Relaxed structures from a DFT study of V on Zr's site at the prismatic ⟨a⟩ edge dislocation in Zr (P63/mmc)

They can include metastable forms and reference structures, such as a clean host or a free molecule. Learned potentials proposed many of the starting structures, and made any amorphous part.

The defect in the dipole's cell (VZr647, net moment 1.3 μB), relaxed in PBEsol with the first 424 atoms held:
648
Lattice="42.8226 0 0 1.4974 33.2304 0 0 0 10.2462" pbc="T T T"
Zr 32.232 1.549 0.002
Zr 25.672 1.623 0.001
Zr 28.947 1.563 0.002
Zr 35.514 1.585 0.002
Zr 22.397 1.718 0.001
Zr 38.797 1.658 0.001
Zr 19.105 1.843 0.001
Zr 27.325 4.314 0.002
Zr 30.59 4.271 0.002
Zr 33.858 4.281 0.002
Zr 37.131 4.336 0.002
Zr 24.057 4.397 0.002
Zr 40.414 4.427 0.001
Zr 20.778 4.509 0.001
Zr 17.471 4.646 0.001
Zr 28.981 7.032 0.002
Zr 32.212 7.011 0.002
Zr 35.45 7.041 0.002
Zr 25.745 7.098 0.002
Zr 38.702 7.116 0.001
Zr 22.488 7.199 0.002
Zr 41.988 7.227 0.001
Zr 19.185 7.325 0.002
Zr 2.51 7.369 0
Zr 5.886 7.537 -0.001
Zr 15.815 7.493 0.002
Zr 9.193 7.571 0
Zr 12.492 7.559 0
Zr 27.467 9.833 0.002
Zr 30.615 9.784 0.002
Zr 33.768 9.786 0.002
Zr 36.917 9.84 0.002
Zr 24.33 9.92 0.002
Zr 40.05 9.937 0.001
Zr 21.213 10.041 0.002
Zr 43.151 10.082 0
Zr 18.153 10.219 0.001
Zr 3.355 10.304 0
Zr 6.324 10.525 0
Zr 15.158 10.459 0
Zr 9.267 10.57 -0.001
Zr 12.204 10.558 0.001
Zr 29.077 12.608 0.002
Zr 32.178 12.577 0.002
Zr 35.278 12.61 0.002
Zr 25.98 12.685 0.002
Zr 38.373 12.695 0.002
Zr 22.896 12.801 0.002
Zr 41.447 12.831 0.001
Zr 1.659 13.036 0
Zr 19.847 12.976 0.001
Zr 4.687 13.236 0
Zr 16.818 13.181 0.001
Zr 7.727 13.33 0
Zr 10.751 13.344 0
Zr 13.777 13.309 0.001
Zr 30.638 15.406 0.002
Zr 33.693 15.406 0.002
Zr 27.572 15.465 0.002
Zr 36.757 15.468 0.002
Zr 24.507 15.57 0.001
Zr 39.818 15.588 0.002
Zr 21.46 15.733 0.001
Zr 42.86 15.772 0.001
Zr 18.414 15.911 0.001
Zr 3.085 15.954 0
Zr 15.351 16.044 0
Zr 32.156 18.249 0.002
Zr 26.093 18.335 0.001
Zr 29.136 18.255 0.001
Zr 35.175 18.259 0.002
Zr 38.214 18.342 0.002
Zr 23.054 18.491 0.001
Zr 41.251 18.511 0.001
Zr 19.999 18.65 0.001
Zr 27.659 21.09 0.001
Zr 30.646 21.107 0.002
Zr 33.649 21.113 0.002
Zr 36.638 21.099 0.002
Zr 24.653 21.218 0.001
Zr 39.639 21.227 0.002
Zr 21.606 21.376 0
Zr 26.25 23.966 0.001
Zr 29.192 23.987 0.002
Zr 32.144 23.988 0.002
Zr 35.098 23.994 0.003
Zr 38.037 23.979 0.003
Zr 23.232 24.093 0
Zr 25.383 26.79 0
Zr 28.746 26.793 0
Zr 32.094 26.797 0.001
Zr 35.438 26.797 0.002
Zr 38.808 26.79 0.002
Zr 22.065 26.892 0
Zr 27.112 29.431 0.001
Zr 30.425 29.421 0.002
Zr 33.754 29.421 0.002
Zr 37.078 29.42 0.001
Zr 23.828 29.511 0.001
Zr 28.782 32.109 0.001
Zr 32.086 32.084 0.002
Zr 35.396 32.091 0.002
Zr 38.689 32.14 0.002
Zr 25.501 32.178 0.001
Zr 22.217 32.285 0.001
Zr 27.29 0.741 2.563
Zr 30.582 0.717 2.563
Zr 33.878 0.727 2.563
Zr 24.01 0.812 2.562
Zr 37.167 0.782 2.563
Zr 20.722 0.927 2.562
Zr 28.945 3.427 2.563
Zr 32.221 3.416 2.563
Zr 35.497 3.45 2.563
Zr 25.674 3.481 2.563
Zr 38.778 3.525 2.563
Zr 22.4 3.577 2.563
Zr 42.074 3.641 2.563
Zr 19.111 3.702 2.562
Zr 15.829 3.793 2.562
Zr 30.59 6.118 2.563
Zr 33.822 6.127 2.563
Zr 24.126 6.227 2.563
Zr 27.36 6.154 2.563
Zr 37.06 6.177 2.563
Zr 20.871 6.325 2.563
Zr 40.314 6.259 2.563
Zr 0.78 6.364 2.562
Zr 4.149 6.444 2.561
Zr 10.855 6.436 2.562
Zr 14.204 6.439 2.563
Zr 17.565 6.43 2.563
Zr 32.183 8.837 2.564
Zr 25.886 8.916 2.563
Zr 29.029 8.854 2.564
Zr 35.339 8.866 2.564
Zr 38.481 8.937 2.563
Zr 22.765 9.011 2.563
Zr 41.598 9.038 2.562
Zr 19.672 9.122 2.563
Zr 1.852 9.156 2.561
Zr 7.788 9.242 2.561
Zr 10.742 9.245 2.56
Zr 13.693 9.245 2.559
Zr 4.849 9.253 2.56
Zr 16.643 9.253 2.563
Zr 27.494 11.63 2.563
Zr 30.61 11.58 2.564
Zr 33.733 11.583 2.563
Zr 36.851 11.641 2.563
Zr 24.39 11.719 2.563
Zr 39.957 11.738 2.563
Zr 21.299 11.835 2.563
Zr 43.042 11.869 2.562
Zr 3.256 12.031 2.561
Zr 18.245 11.991 2.562
Zr 6.252 12.135 2.561
Zr 9.245 12.12 2.561
Zr 12.247 12.128 2.562
Zr 15.234 12.129 2.562
Zr 32.161 14.324 2.564
Zr 25.983 14.445 2.563
Zr 29.068 14.361 2.563
Zr 35.254 14.362 2.564
Zr 38.341 14.453 2.564
Zr 22.905 14.56 2.562
Zr 41.419 14.58 2.563
Zr 19.847 14.716 2.562
Zr 1.649 14.751 2.562
Zr 4.686 14.91 2.562
Zr 16.806 14.877 2.562
Zr 13.764 14.97 2.562
Zr 30.622 17.101 2.563
Zr 33.682 17.101 2.564
Zr 27.554 17.172 2.563
Zr 36.75 17.173 2.564
Zr 24.488 17.296 2.563
Zr 39.817 17.304 2.563
Zr 21.44 17.472 2.562
Zr 42.862 17.494 2.562
Zr 18.396 17.64 2.562
Zr 29.122 19.912 2.563
Zr 32.146 19.887 2.563
Zr 35.17 19.91 2.563
Zr 26.08 20.024 2.562
Zr 38.212 20.021 2.564
Zr 23.052 20.226 2.562
Zr 41.238 20.234 2.563
Zr 20.008 20.408 2.561
Zr 27.732 22.744 2.562
Zr 30.681 22.669 2.563
Zr 33.617 22.665 2.564
Zr 36.563 22.726 2.563
Zr 24.744 22.982 2.562
Zr 39.538 22.972 2.564
Zr 21.695 23.168 2.561
Zr 27.134 25.717 2.561
Zr 30.45 25.669 2.563
Zr 33.748 25.666 2.564
Zr 37.06 25.709 2.564
Zr 23.76 25.888 2.561
Zr 28.781 28.512 2.563
Zr 32.09 28.497 2.563
Zr 35.4 28.51 2.563
Zr 25.473 28.568 2.562
Zr 38.716 28.563 2.563
Zr 22.161 28.705 2.562
Zr 30.427 31.237 2.563
Zr 33.737 31.235 2.563
Zr 27.125 31.271 2.563
Zr 37.046 31.26 2.563
Zr 23.836 31.37 2.562
Zr 32.232 1.549 5.125
Zr 25.672 1.623 5.125
Zr 28.947 1.563 5.125
Zr 35.515 1.585 5.125
Zr 22.397 1.718 5.124
Zr 38.797 1.658 5.125
Zr 19.105 1.843 5.124
Zr 27.325 4.314 5.125
Zr 30.59 4.271 5.125
Zr 33.857 4.28 5.125
Zr 37.131 4.336 5.125
Zr 24.057 4.397 5.125
Zr 40.414 4.427 5.124
Zr 20.778 4.509 5.124
Zr 17.471 4.646 5.124
Zr 28.981 7.032 5.125
Zr 32.212 7.011 5.125
Zr 35.45 7.041 5.125
Zr 25.745 7.098 5.125
Zr 38.702 7.116 5.125
Zr 22.489 7.199 5.125
Zr 41.988 7.227 5.124
Zr 19.185 7.325 5.125
Zr 2.51 7.369 5.123
Zr 5.886 7.537 5.122
Zr 15.815 7.493 5.125
Zr 9.193 7.571 5.123
Zr 12.492 7.559 5.123
Zr 27.467 9.833 5.125
Zr 30.615 9.784 5.125
Zr 33.768 9.786 5.125
Zr 36.917 9.84 5.125
Zr 24.33 9.92 5.125
Zr 40.05 9.937 5.124
Zr 21.213 10.041 5.125
Zr 43.151 10.082 5.123
Zr 18.153 10.219 5.124
Zr 3.355 10.304 5.123
Zr 6.324 10.525 5.123
Zr 15.158 10.459 5.123
Zr 9.267 10.57 5.123
Zr 12.204 10.558 5.124
Zr 29.077 12.608 5.125
Zr 32.178 12.577 5.125
Zr 35.278 12.609 5.125
Zr 25.98 12.685 5.125
Zr 38.373 12.694 5.125
Zr 22.896 12.801 5.125
Zr 41.447 12.831 5.124
Zr 1.659 13.036 5.123
Zr 19.847 12.975 5.125
Zr 4.687 13.236 5.123
Zr 16.818 13.181 5.124
Zr 7.727 13.33 5.123
Zr 10.75 13.344 5.123
Zr 13.776 13.309 5.124
Zr 30.638 15.406 5.125
Zr 33.693 15.406 5.125
Zr 27.572 15.465 5.125
Zr 36.757 15.468 5.125
Zr 24.507 15.57 5.124
Zr 39.818 15.588 5.125
Zr 21.46 15.733 5.124
Zr 42.86 15.772 5.124
Zr 18.414 15.911 5.124
Zr 3.085 15.954 5.123
Zr 15.351 16.044 5.124
Zr 32.156 18.248 5.125
Zr 26.093 18.335 5.124
Zr 29.136 18.255 5.125
Zr 35.175 18.259 5.125
Zr 38.214 18.342 5.125
Zr 23.054 18.491 5.124
Zr 41.251 18.511 5.124
Zr 19.999 18.65 5.124
Zr 27.658 21.09 5.124
Zr 30.646 21.107 5.125
Zr 33.649 21.112 5.125
Zr 36.638 21.099 5.125
Zr 24.653 21.218 5.124
Zr 39.639 21.227 5.125
Zr 21.606 21.376 5.123
Zr 26.25 23.966 5.124
Zr 29.192 23.987 5.125
Zr 32.144 23.988 5.126
Zr 35.098 23.993 5.126
Zr 38.036 23.979 5.126
Zr 23.232 24.093 5.123
Zr 25.383 26.79 5.123
Zr 28.746 26.793 5.123
Zr 32.094 26.797 5.125
Zr 35.438 26.797 5.125
Zr 38.808 26.79 5.125
Zr 22.065 26.892 5.123
Zr 27.111 29.431 5.124
Zr 30.425 29.421 5.125
Zr 33.754 29.421 5.125
Zr 37.078 29.42 5.124
Zr 23.828 29.511 5.124
Zr 28.782 32.109 5.125
Zr 32.086 32.084 5.125
Zr 35.396 32.091 5.125
Zr 38.689 32.14 5.125
Zr 25.501 32.178 5.124
Zr 22.217 32.285 5.124
Zr 27.29 0.741 7.686
Zr 30.582 0.717 7.686
Zr 33.878 0.727 7.686
Zr 24.01 0.812 7.685
Zr 37.167 0.782 7.686
Zr 20.722 0.927 7.685
Zr 28.945 3.427 7.686
Zr 32.221 3.416 7.686
Zr 35.497 3.45 7.686
Zr 25.674 3.481 7.686
Zr 38.778 3.526 7.686
Zr 22.4 3.577 7.686
Zr 42.074 3.641 7.686
Zr 19.111 3.702 7.685
Zr 15.829 3.793 7.685
Zr 30.59 6.118 7.686
Zr 33.822 6.127 7.686
Zr 24.126 6.227 7.686
Zr 27.36 6.154 7.686
Zr 37.06 6.177 7.686
Zr 20.871 6.325 7.686
Zr 40.314 6.259 7.686
Zr 0.78 6.364 7.685
Zr 4.149 6.444 7.684
Zr 10.855 6.436 7.685
Zr 14.203 6.439 7.686
Zr 17.565 6.43 7.686
Zr 32.183 8.837 7.687
Zr 25.886 8.916 7.686
Zr 29.029 8.854 7.687
Zr 35.339 8.866 7.687
Zr 38.481 8.937 7.686
Zr 22.765 9.011 7.686
Zr 41.598 9.038 7.685
Zr 19.672 9.122 7.686
Zr 1.852 9.156 7.684
Zr 7.788 9.242 7.684
Zr 10.742 9.245 7.683
Zr 13.693 9.245 7.682
Zr 4.849 9.253 7.683
Zr 16.643 9.253 7.686
Zr 27.495 11.63 7.686
Zr 30.61 11.58 7.687
Zr 33.733 11.583 7.687
Zr 36.851 11.641 7.686
Zr 24.39 11.719 7.686
Zr 39.957 11.738 7.686
Zr 21.299 11.835 7.686
Zr 43.042 11.869 7.685
Zr 3.256 12.031 7.684
Zr 18.245 11.991 7.685
Zr 6.252 12.135 7.684
Zr 9.245 12.12 7.684
Zr 12.247 12.129 7.685
Zr 15.234 12.129 7.685
Zr 32.161 14.324 7.687
Zr 25.983 14.445 7.686
Zr 29.068 14.36 7.687
Zr 35.254 14.362 7.687
Zr 38.341 14.453 7.687
Zr 22.905 14.56 7.686
Zr 41.419 14.58 7.686
Zr 19.847 14.716 7.685
Zr 1.649 14.751 7.685
Zr 4.686 14.91 7.685
Zr 16.806 14.877 7.685
Zr 13.764 14.969 7.685
Zr 30.622 17.101 7.686
Zr 33.682 17.101 7.687
Zr 27.554 17.172 7.686
Zr 36.75 17.173 7.687
Zr 24.488 17.296 7.686
Zr 39.817 17.304 7.686
Zr 21.44 17.472 7.685
Zr 42.862 17.494 7.685
Zr 18.396 17.64 7.685
Zr 29.122 19.912 7.686
Zr 32.146 19.887 7.686
Zr 35.17 19.909 7.687
Zr 26.08 20.024 7.685
Zr 38.212 20.021 7.687
Zr 23.052 20.226 7.685
Zr 41.238 20.234 7.686
Zr 20.008 20.408 7.684
Zr 27.732 22.744 7.686
Zr 30.681 22.669 7.686
Zr 33.617 22.665 7.686
Zr 36.563 22.726 7.686
Zr 24.745 22.982 7.685
Zr 39.538 22.973 7.687
Zr 21.695 23.168 7.684
Zr 27.134 25.717 7.684
Zr 30.45 25.669 7.686
Zr 33.748 25.666 7.687
Zr 37.06 25.709 7.687
Zr 23.76 25.888 7.684
Zr 28.781 28.512 7.686
Zr 32.09 28.497 7.686
Zr 35.4 28.51 7.686
Zr 25.473 28.568 7.685
Zr 38.716 28.563 7.686
Zr 22.161 28.705 7.685
Zr 30.427 31.237 7.686
Zr 33.737 31.235 7.686
Zr 27.125 31.271 7.686
Zr 37.046 31.26 7.686
Zr 23.836 31.37 7.685
Zr 42.098 1.768 0.001
Zr 2.604 1.894 0.001
Zr 15.813 1.95 0.001
Zr 5.904 1.976 0.001
Zr 9.202 1.996 0.001
Zr 12.505 1.98 0
Zr 0.899 4.546 0.001
Zr 4.234 4.68 0.001
Zr 7.545 4.727 0
Zr 10.849 4.733 0
Zr 14.157 4.709 0.001
Zr 6.153 16.078 0.001
Zr 9.221 16.137 0
Zr 12.282 16.126 0
Zr 1.486 18.678 0
Zr 4.57 18.807 0
Zr 16.924 18.772 0.001
Zr 7.654 18.883 0
Zr 10.748 18.91 0
Zr 13.835 18.869 0
Zr 42.685 21.388 0.002
Zr 2.953 21.514 0.001
Zr 18.52 21.496 0
Zr 6.07 21.624 0.001
Zr 15.418 21.59 0
Zr 9.181 21.655 0.001
Zr 12.295 21.665 0
Zr 41.049 24.099 0.003
Zr 1.315 24.211 0.002
Zr 20.145 24.205 0
Zr 4.433 24.307 0.001
Zr 17.028 24.301 0
Zr 7.577 24.396 0.001
Zr 10.738 24.418 0
Zr 13.893 24.367 0
Zr 42.173 26.887 0.002
Zr 2.64 26.99 0.001
Zr 18.798 26.992 0
Zr 5.897 27.055 0.001
Zr 9.113 27.102 0.001
Zr 12.317 27.095 0
Zr 15.554 27.069 0
Zr 40.378 29.476 0.001
Zr 20.537 29.637 0.001
Zr 43.691 29.614 0.001
Zr 4.156 29.722 0.001
Zr 17.263 29.738 0
Zr 7.463 29.777 0.001
Zr 10.698 29.804 0.001
Zr 13.998 29.796 0.001
Zr 41.983 32.233 0.002
Zr 2.478 32.37 0.001
Zr 5.791 32.442 0.001
Zr 18.93 32.405 0.001
Zr 9.066 32.504 0.001
Zr 12.341 32.492 0.001
Zr 15.648 32.485 0.001
Zr 40.463 0.886 2.563
Zr 0.957 1.022 2.562
Zr 17.438 1.04 2.562
Zr 4.26 1.089 2.562
Zr 7.548 1.124 2.567
Zr 10.848 1.129 2.562
Zr 14.159 1.118 2.562
Zr 2.571 3.765 2.562
Zr 5.871 3.804 2.563
Zr 9.19 3.801 2.563
Zr 12.513 3.804 2.562
Zr 7.513 6.432 2.562
Zr 7.722 14.978 2.562
Zr 10.741 14.984 2.562
Zr 3.087 17.675 2.562
Zr 6.147 17.779 2.562
Zr 9.209 17.83 2.561
Zr 12.264 17.823 2.562
Zr 15.33 17.759 2.562
Zr 1.461 20.435 2.564
Zr 16.925 20.536 2.562
Zr 4.543 20.571 2.563
Zr 7.632 20.631 2.561
Zr 13.826 20.629 2.562
Zr 10.732 20.654 2.562
Zr 42.581 23.183 2.564
Zr 2.872 23.322 2.566
Zr 18.581 23.297 2.562
Zr 6.015 23.432 2.572
Zr 9.15 23.439 2.554
Zr 15.442 23.393 2.565
Zr 12.29 23.467 2.569
Zr 40.45 25.893 2.564
Zr 20.445 26.015 2.561
Zr 43.789 26.026 2.562
Zr 4.251 26.137 2.565
Zr 17.178 26.12 2.56
Zr 7.528 26.24 2.612
Zr 13.931 26.196 2.565
Zr 10.665 26.258 2.619
Zr 42.05 28.705 2.563
Zr 2.517 28.825 2.563
Zr 18.881 28.819 2.561
Zr 5.785 28.92 2.551
Zr 9.077 28.902 2.603
Zr 15.62 28.908 2.563
Zr 12.366 28.966 2.551
Zr 40.348 31.347 2.563
Zr 20.543 31.496 2.562
Zr 43.665 31.488 2.562
Zr 4.136 31.594 2.56
Zr 7.435 31.629 2.571
Zr 17.268 31.598 2.561
Zr 10.697 31.654 2.573
Zr 13.998 31.665 2.56
Zr 42.099 1.767 5.124
Zr 2.606 1.889 5.124
Zr 15.812 1.948 5.124
Zr 5.902 1.962 5.124
Zr 9.201 1.98 5.124
Zr 12.503 1.976 5.123
Zr 0.9 4.545 5.124
Zr 4.234 4.676 5.123
Zr 7.544 4.72 5.123
Zr 10.849 4.729 5.123
Zr 14.156 4.707 5.124
Zr 6.154 16.081 5.123
Zr 9.221 16.141 5.123
Zr 12.282 16.129 5.123
Zr 1.488 18.681 5.123
Zr 4.574 18.812 5.123
Zr 16.921 18.774 5.124
Zr 7.656 18.892 5.123
Zr 10.744 18.918 5.123
Zr 13.831 18.874 5.123
Zr 42.688 21.392 5.125
Zr 2.962 21.524 5.124
Zr 18.517 21.498 5.123
Zr 6.081 21.635 5.124
Zr 15.409 21.597 5.123
Zr 9.179 21.678 5.124
Zr 12.286 21.673 5.123
Zr 41.05 24.099 5.125
Zr 1.32 24.218 5.125
Zr 20.143 24.205 5.123
Zr 4.452 24.331 5.124
Zr 17.022 24.307 5.123
Zr 13.873 24.385 5.123
Zr 7.638 24.452 5.124
Zr 10.688 24.451 5.123
Zr 42.176 26.887 5.125
Zr 2.642 26.994 5.124
Zr 18.795 26.992 5.123
Zr 5.915 27.087 5.124
V 9.111 27.106 5.124
Zr 12.298 27.127 5.123
Zr 15.553 27.071 5.123
Zr 40.379 29.475 5.125
Zr 20.536 29.636 5.124
Zr 43.694 29.615 5.124
Zr 4.169 29.72 5.124
Zr 7.468 29.691 5.124
Zr 10.689 29.712 5.124
Zr 17.26 29.739 5.123
Zr 13.983 29.794 5.124
Zr 41.985 32.233 5.125
Zr 2.481 32.365 5.124
Zr 5.787 32.429 5.124
Zr 18.927 32.405 5.124
Zr 9.062 32.468 5.124
Zr 12.345 32.478 5.124
Zr 15.644 32.479 5.124
Zr 7.528 26.24 7.637
Zr 10.665 26.258 7.628
Zr 9.077 28.902 7.644
Zr 40.464 0.886 7.686
Zr 0.957 1.022 7.685
Zr 17.438 1.04 7.685
Zr 4.26 1.089 7.685
Zr 7.548 1.124 7.681
Zr 10.848 1.129 7.685
Zr 14.159 1.118 7.685
Zr 2.571 3.765 7.686
Zr 5.871 3.804 7.684
Zr 9.19 3.801 7.683
Zr 12.513 3.803 7.685
Zr 7.513 6.432 7.683
Zr 7.722 14.978 7.685
Zr 10.741 14.984 7.684
Zr 3.087 17.675 7.684
Zr 6.147 17.779 7.685
Zr 9.209 17.83 7.685
Zr 12.265 17.822 7.685
Zr 15.33 17.76 7.684
Zr 1.461 20.435 7.684
Zr 16.925 20.536 7.684
Zr 4.543 20.57 7.684
Zr 7.632 20.631 7.686
Zr 13.826 20.629 7.685
Zr 10.732 20.654 7.685
Zr 42.581 23.183 7.686
Zr 2.872 23.322 7.682
Zr 18.581 23.297 7.684
Zr 6.015 23.432 7.675
Zr 9.15 23.44 7.693
Zr 15.442 23.393 7.682
Zr 12.289 23.467 7.678
Zr 40.45 25.893 7.686
Zr 20.445 26.015 7.684
Zr 43.789 26.026 7.687
Zr 4.25 26.137 7.683
Zr 17.178 26.12 7.686
Zr 13.931 26.196 7.681
Zr 42.05 28.705 7.686
Zr 2.517 28.825 7.685
Zr 18.881 28.819 7.685
Zr 5.785 28.92 7.697
Zr 15.62 28.908 7.684
Zr 12.366 28.966 7.696
Zr 40.348 31.347 7.686
Zr 20.543 31.496 7.685
Zr 43.665 31.488 7.687
Zr 4.136 31.594 7.688
Zr 7.435 31.629 7.676
Zr 17.268 31.598 7.686
Zr 10.697 31.654 7.674
Zr 13.998 31.665 7.687

The defect in the perfect supercell (VZr255, net moment 1.2 μB), relaxed in PBEsol with the first 38 atoms held:
256
Lattice="25.4644 0 0 12.7322 22.0528 0 0 0 10.2462" pbc="T T T"
Zr 12.732 1.838 0
Zr 12.732 7.351 0
Zr 11.141 10.108 0
Zr 14.324 10.108 0
Zr 19.098 12.864 0
Zr 31.83 12.864 0
Zr 23.873 15.621 0
Zr 27.056 15.621 0
Zr 25.464 18.377 0
Zr 12.732 3.676 2.562
Zr 12.732 9.189 2.562
Zr 7.958 11.945 2.562
Zr 17.507 11.945 2.562
Zr 22.281 14.702 2.562
Zr 25.464 14.702 2.562
Zr 28.648 14.702 2.562
Zr 23.873 17.459 2.562
Zr 27.056 17.459 2.562
Zr 25.464 20.215 2.562
Zr 12.732 1.838 5.123
Zr 12.732 7.351 5.123
Zr 11.141 10.108 5.123
Zr 14.324 10.108 5.123
Zr 19.098 12.864 5.123
Zr 31.83 12.864 5.123
Zr 23.873 15.621 5.123
Zr 27.056 15.621 5.123
Zr 25.464 18.377 5.123
Zr 12.732 3.676 7.685
Zr 12.732 9.189 7.685
Zr 7.958 11.945 7.685
Zr 17.507 11.945 7.685
Zr 22.281 14.702 7.685
Zr 25.464 14.702 7.685
Zr 28.648 14.702 7.685
Zr 23.873 17.459 7.685
Zr 27.056 17.459 7.685
Zr 25.464 20.215 7.685
Zr 6.338 1.842 -0.001
Zr 9.536 1.839 0
Zr 15.93 1.839 0
Zr 19.127 1.843 0
V 25.465 1.838 0.001
Zr 3.108 1.86 -0.001
Zr 22.359 1.859 0
Zr 23.895 4.516 -0.001
Zr 27.038 4.517 0
Zr 7.95 4.594 0
Zr 11.139 4.593 0
Zr 14.327 4.593 0
Zr 17.517 4.595 0
Zr 20.709 4.585 0
Zr 6.362 7.345 0
Zr 9.546 7.349 0
Zr 19.105 7.345 0
Zr 22.294 7.324 0
Zr 25.465 7.319 -0.001
Zr 28.637 7.325 -0.001
Zr 15.919 7.35 0
Zr 7.955 10.107 0
Zr 17.51 10.107 0
Zr 20.697 10.095 0
Zr 23.875 10.096 0
Zr 27.055 10.096 0
Zr 30.233 10.095 0
Zr 9.55 12.868 0
Zr 12.733 12.868 0
Zr 15.917 12.867 0
Zr 22.282 12.861 0
Zr 25.464 12.861 0
Zr 28.647 12.861 0
Zr 11.146 15.629 0
Zr 14.322 15.629 0
Zr 17.5 15.633 0
Zr 20.687 15.623 0
Zr 30.243 15.624 0
Zr 33.431 15.633 0
Zr 12.734 18.398 0
Zr 15.898 18.402 0
Zr 19.09 18.385 0
Zr 22.279 18.379 0.001
Zr 28.651 18.38 0
Zr 31.841 18.385 0
Zr 35.033 18.401 0
Zr 20.679 21.139 0
Zr 23.87 21.135 0
Zr 27.06 21.135 0
Zr 30.251 21.139 0
Zr 17.48 21.15 0
Zr 33.449 21.15 0
Zr 36.662 21.19 0
Zr 1.54 0.95 2.51
Zr 23.924 0.949 2.511
Zr 25.464 3.616 2.511
Zr 4.749 0.922 2.554
Zr 7.944 0.919 2.562
Zr 11.136 0.919 2.561
Zr 14.326 0.919 2.561
Zr 17.518 0.919 2.562
Zr 20.713 0.922 2.554
Zr 3.197 3.684 2.573
Zr 6.371 3.678 2.562
Zr 9.549 3.676 2.561
Zr 15.914 3.676 2.561
Zr 19.093 3.677 2.563
Zr 22.267 3.683 2.574
Zr 4.779 6.436 2.562
Zr 7.959 6.433 2.563
Zr 11.14 6.432 2.562
Zr 14.323 6.432 2.561
Zr 17.503 6.433 2.563
Zr 20.684 6.436 2.563
Zr 23.881 6.408 2.554
Zr 27.046 6.408 2.554
Zr 6.366 9.189 2.561
Zr 9.549 9.188 2.562
Zr 15.914 9.189 2.562
Zr 19.096 9.189 2.561
Zr 22.286 9.177 2.562
Zr 25.463 9.177 2.557
Zr 28.641 9.177 2.561
Zr 11.14 11.945 2.561
Zr 14.323 11.944 2.562
Zr 20.691 11.942 2.561
Zr 23.872 11.94 2.561
Zr 27.054 11.94 2.561
Zr 30.237 11.941 2.561
Zr 9.549 14.701 2.561
Zr 12.732 14.699 2.563
Zr 15.914 14.7 2.561
Zr 19.095 14.704 2.561
Zr 31.832 14.704 2.561
Zr 11.139 17.453 2.562
Zr 14.324 17.453 2.562
Zr 17.499 17.468 2.562
Zr 20.685 17.461 2.561
Zr 30.242 17.462 2.561
Zr 33.428 17.468 2.562
Zr 12.731 20.199 2.573
Zr 15.898 20.235 2.554
Zr 19.087 20.22 2.558
Zr 22.275 20.216 2.561
Zr 28.652 20.217 2.561
Zr 31.839 20.22 2.558
Zr 35.028 20.234 2.554
Zr 3.166 1.824 5.122
Zr 6.348 1.837 5.123
Zr 9.541 1.838 5.123
Zr 15.924 1.838 5.123
Zr 19.118 1.837 5.123
Zr 22.3 1.825 5.123
Zr 25.465 1.839 5.123
Zr 4.777 4.596 5.123
Zr 7.958 4.593 5.123
Zr 11.141 4.593 5.124
Zr 14.325 4.594 5.123
Zr 17.508 4.593 5.123
Zr 20.689 4.596 5.123
Zr 23.895 4.585 5.123
Zr 27.035 4.586 5.123
Zr 22.293 7.336 5.123
Zr 28.637 7.335 5.122
Zr 6.365 7.352 5.123
Zr 9.549 7.351 5.123
Zr 15.916 7.351 5.123
Zr 19.101 7.353 5.123
Zr 25.465 7.355 5.123
Zr 7.957 10.108 5.124
Zr 17.509 10.108 5.123
Zr 20.695 10.101 5.123
Zr 23.875 10.108 5.123
Zr 27.055 10.109 5.123
Zr 30.235 10.101 5.123
Zr 9.549 12.866 5.123
Zr 12.733 12.865 5.123
Zr 15.917 12.866 5.123
Zr 22.282 12.864 5.123
Zr 25.465 12.866 5.123
Zr 28.647 12.864 5.123
Zr 11.141 15.623 5.123
Zr 14.326 15.623 5.123
Zr 17.503 15.629 5.123
Zr 20.69 15.622 5.123
Zr 30.241 15.623 5.123
Zr 33.427 15.629 5.123
Zr 12.733 18.377 5.123
Zr 15.908 18.396 5.123
Zr 19.1 18.379 5.123
Zr 22.282 18.377 5.123
Zr 28.648 18.378 5.123
Zr 31.831 18.38 5.123
Zr 35.023 18.395 5.123
Zr 17.51 21.133 5.123
Zr 20.69 21.133 5.123
Zr 23.872 21.134 5.123
Zr 27.058 21.134 5.123
Zr 30.241 21.133 5.123
Zr 33.42 21.133 5.123
Zr 14.327 21.159 5.122
Zr 36.603 21.157 5.123
Zr 1.539 0.949 7.734
Zr 4.748 0.922 7.691
Zr 7.944 0.919 7.684
Zr 11.136 0.919 7.685
Zr 14.326 0.919 7.685
Zr 17.517 0.92 7.685
Zr 20.713 0.923 7.692
Zr 23.922 0.948 7.736
Zr 25.463 3.615 7.735
Zr 3.195 3.683 7.671
Zr 6.371 3.677 7.683
Zr 9.549 3.675 7.685
Zr 15.914 3.676 7.685
Zr 19.091 3.678 7.684
Zr 22.266 3.683 7.672
Zr 4.777 6.436 7.683
Zr 7.958 6.433 7.684
Zr 11.139 6.432 7.685
Zr 14.322 6.432 7.685
Zr 17.503 6.433 7.683
Zr 20.684 6.435 7.684
Zr 23.881 6.407 7.691
Zr 27.046 6.408 7.691
Zr 6.366 9.189 7.685
Zr 9.549 9.188 7.685
Zr 15.914 9.189 7.685
Zr 19.096 9.189 7.685
Zr 22.285 9.177 7.684
Zr 25.463 9.177 7.689
Zr 28.64 9.177 7.684
Zr 11.14 11.944 7.685
Zr 14.323 11.944 7.685
Zr 20.691 11.942 7.685
Zr 23.872 11.94 7.686
Zr 27.054 11.94 7.686
Zr 30.237 11.941 7.685
Zr 9.549 14.7 7.685
Zr 12.732 14.699 7.683
Zr 15.914 14.7 7.685
Zr 19.095 14.705 7.685
Zr 31.832 14.704 7.685
Zr 11.139 17.453 7.684
Zr 14.324 17.452 7.684
Zr 17.498 17.468 7.685
Zr 20.685 17.461 7.686
Zr 30.243 17.462 7.686
Zr 33.428 17.468 7.684
Zr 12.731 20.199 7.671
Zr 15.897 20.235 7.691
Zr 19.087 20.22 7.689
Zr 22.275 20.216 7.686
Zr 28.652 20.217 7.686
Zr 31.839 20.22 7.688
Zr 35.028 20.234 7.691
Zr 4.759 4.586 10.244
Zr 14.266 21.193 10.245
